First-principles data

## tetragonal LiSr2AuO4 in P4/mmm
HSE06 results
heat of formation: -1.88 eV/atom

## orthorhombic ScSbO4 in Cmmm
GGA-PBEsol results
heat of formation: -2.39 eV/atom

## tetragonal TaZnAl2 in I-4m2
mBEEF results
heat of formation: -0.20 eV/atom

## monoclinic Ba2Ag2S2Se in C2/m
SCAN results
remark: doubtful: it includes the strain energy of another functional's geometry
heat of formation: -1.39 eV/atom